{"compound": "InVO4", "space_group": "I41/a, tetragonal", "system": "+4.5% shear deformation between [100] and [001]", "method": "r2SCAN", "remark": "doubtful", "hole conductivity effective mass (directional harmonic mean) [m₀]": 1.894}
{"compound": "PtCuPTe2", "space_group": "Cmc21", "method": "PBEsol", "DOS within ~0.2 eV of E_F [states/eV per atom]": 0.235}